Simulation summary

crystal, system, method, remark, added area-specific resistance vs. the undoped boundary [fΩ m²], resistance-area product [fΩ m²], mean electron reflectivity [%], Landauer conductance per unit area [×10¹⁵ S/m²]
O at the Σ11 (113)[1-10] symmetric tilt grain boundary in fcc Ir, "substituting for Ir, 1.17 solute atoms per nm²", r2SCAN + Landauer transport, this method missed its lab check on pure metals' clean boundaries; may not be converged, 0.075, 0.361, 42.4, 1.174